Simulation summary

crystal  symmetry  measured  method  remark  calculated bandgap [eV]
rhombohedral Ba1 Br3 Rb1  R3c  -  DD-r²SCANH with spin-orbit coupling  -  7.4
tetragonal Ge2 Sb1 Te1 Ti2  P4/nmm  -  r2SCAN  -  0.0
O3-sodium cobalt oxide  -  -  r²SCAN+U  -  2.8
monoclinic K1 O12 Th2 V3  C2/c  -  HSE06  -  4.6
monoclinic Co2 Cs1 Nb1 S6  C2  -  HSE06  -  1.4
trigonal Br2 C1 Y2  P-3m1  -  G0W0 with spin-orbit coupling  -  1.7
trigonal Br6 Li1 Rb2 Rh1  P-3m1  -  DD-r²SCANH with spin-orbit coupling  -  4.0
orthorhombic Co1 Nb1 Te2  Cmce  -  r²SCAN+rVV10  -  0.0
rhombohedral As1 Ge3 Na3 P2  R3m  -  r2SCAN  -  0.7
tetragonal K2 N4 Ti1 W1  I-4  -  HSE06  -  3.0
orthorhombic K1 Li1 O1  Cmce  -  HSE06  -  4.0
spinel-type beryllium phosphorus nitride  -  -  HSE06  -  5.0
triclinic As1 Cs1 O8 S2  P1  -  HSE06  -  6.0
monoclinic As4 In2 Sr3  C2/c  -  G0W0 with spin-orbit coupling  -  1.4
tetragonal Hf1 Sb1 Sc1  P4/nmm  -  r2SCAN  -  0.0
tetragonal Au1 Pd3 Se1 Tl2  I4/mmm  -  r²SCAN+rVV10  -  0.0
orthorhombic Ag1 Nd1 Te2  P2_12_12  -  HSE06  4f levels left out  1.2
PtHf2Se4S2  C2/m  -  HSE06  -  1.4
tetragonal tin(IV) oxide  I4/m  SnO2 (tetragonal, P42/mnm): band gap = 3.54 eV (300 K)  HSE06  -  3.7
BaGaSnH  P-3m1  -  evGW0  -  0.5
tetragonal zinc monoxide  P4_2/mnm  ZnO (phase not stated): band gap = 3.37 eV (intrinsic ZnO)  HSE06  -  2.5
rhombohedral chromium(VI) fluoride  R-3  -  HSE06  -  3.4
monoclinic ordered Hg0.5Cd0.5O  C2/m  -  HSE06  -  2.0
cubic O3 Pb2 Rb2  I2_13  -  DD-r²SCANH with spin-orbit coupling  -  2.5
tetragonal As1 H1 Na4  I4_1/a  -  HSE06  -  1.6
trigonal I7 Nb3 Se1  P3m1  -  HSE06  -  1.2
NaNO  C2/m  -  HSE06  -  3.8
Nd6Ti8O25  C2/c  -  r2SCAN  4f levels left out  2.7
orthorhombic Cs4 O6 Rb2  Immm  -  HSE06  -  3.2
Zn2SeCl2  C2  -  G0W0 with spin-orbit coupling  -  4.2
trigonal antimony telluride iodide  P3m1  SbTeI (phase not stated): optical gap = 1.25 eV (along c, light polarised E parallel to c)  r²SCAN+rVV10  -  1.0
rhombohedral GST225  R-3m  Ge2Sb2Te5 (amorphous): optical gap = 0.7 eV (optical absorption)  r²SCAN+D4  -  0.4